Simulation summary

## orthorhombic MgCuRbS2 (space group Cmme)
PET-OMAD-S (machine-learned potential) results
remark: without LO-TO splitting
highest zone-center phonon: 404 cm⁻¹

## Ta2CoAl3 (space group R-3m)
SevenNet-l3i5 (machine-learned potential) results
shear modulus (Hill average): 76.59 GPa
Young's modulus (Hill average): 199.6 GPa
elastic constant C11: 257.4 GPa
elastic constant C12: 117.6 GPa
elastic constant C13: 113.2 GPa
elastic constant C33: 326.0 GPa

## rhombohedral Al2Cu4Ni (space group R-3m), +0.8% uniaxial strain along [11-20]
EAM (force field) results
volume: 13.1 Å³ per atom

## orthorhombic MoTa4Zr (space group Amm2), -3% biaxial strain in the (010) plane
PBEsol results
theoretical band gap: 0.00 eV

## rhombohedral C3I3Sb3 (space group R-3c), at 3 GPa
HSE06+D3 results
theoretical band gap: 1.31 eV

## Y4Au2ZnGa (space group R-3m)
r2SCAN+rVV10 results
density of states within about 0.2 eV of the Fermi level: 0.612 states/eV per atom

## orthorhombic Ni4Ti2HfSb4 (space group Ama2), on the lattice of HfTi2Pt4Sb4
r2SCAN results
electron effective mass: 0.78 electron masses

## ThCr2Si2-type Co2SmP2, -1.6% uniaxial strain along [001]
PBEsol results
lattice constant a: 3.818 Å
lattice constant c: 9.469 Å
density: 7.942 g/cm³
mean distance to the nearest neighbour: 2.370 Å
shortest distance from Sm to its first shell of neighbours: 2.969 Å
longest distance from Sm to its first shell of neighbours: 3.041 Å

## cubic Y4Ge3 (space group I-43d), at 1.5 GPa
r2SCAN results
volume: 24.2 Å³ per atom

## tetragonal ZnAuY4 (space group P4/mmm), +1.2% biaxial strain in the (001) plane
r2SCAN results
theoretical band gap: 0.00 eV

## tetragonal Ir2FeMo (space group P4/mmm)
HSE06 results
elastic Debye temperature: 515.3 K

## cubic Ru3Ge (space group Fm-3m)
GAM results
remark: without LO-TO splitting
highest zone-center phonon: 228 cm⁻¹

## tetragonal Al3Ni4W (space group I4/mmm), +1% uniaxial strain along [001]
r2SCAN+rVV10 results
volume: 12.3 Å³ per atom

## orthorhombic Bi2TiSb (space group Cmc21)
AM05 results
formation energy: -0.12 eV per atom

## tetragonal RuCs3O4 (space group I4/mmm)
PET-OMat-S (machine-learned potential) results
elastic constant C44: 3.70 GPa
Poisson's ratio (Hill average): 0.356
longitudinal speed of sound in a polycrystal: 2.885 km/s
transverse speed of sound in a polycrystal: 1.363 km/s
elastic Debye temperature: 158.4 K

## trigonal Zn2BeSeTe2 (space group P3m1)
LMBJ results
hole mass (harmonic mean over directions): 0.353 m_e

## hexagonal YbTlS2 (space group P63/mmc)
r2SCAN results
remark: 4f levels left out
theoretical smallest direct gap: 2.692 eV

## tetragonal HfCs2F4I2 (space group I4/mmm)
r2SCAN results
bulk modulus: 12 GPa

## monoclinic SnY4Te4 (space group C2/m), -1.5% biaxial strain in the (100) plane
r2SCAN results
volume: 32.5 Å³ per atom

## tetragonal ScAgTe2 (space group I-42d)
PET-OMat-S (machine-learned potential) results
shear modulus (Hill average): 3.03 GPa
Young's modulus (Hill average): 8.82 GPa
elastic constant C11: 36.76 GPa
elastic constant C12: 32.71 GPa
elastic constant C13: 34.27 GPa
elastic constant C33: 39.60 GPa

## Ni3Pt5Si4 (space group I-42m), I-42m order with 42% unlike pairs
LAK results
remark: doubtful: it includes the strain energy of another functional's geometry
formation energy: -0.58 eV per atom

## orthorhombic Au2PdNi3Ta2 (space group C222)
LDA results
density of states within about 0.4 eV of the Fermi level: 0.742 states/eV per atom

## Mg4Zn3CdSe8 (space group C2), +4.5% uniaxial strain along [001]
HSE06 results
volume: 25.7 Å³ per atom

## Ti4NbN4 (space group I4/m)
PBEsol results
density of states within about 0.2 eV of the Fermi level: 0.488 states/eV per atom
shear modulus (Hill average): 153.6 GPa
Young's modulus (Hill average): 386.1 GPa
elastic constant C11: 513.7 GPa
elastic constant C12: 144.6 GPa
elastic constant C13: 150.2 GPa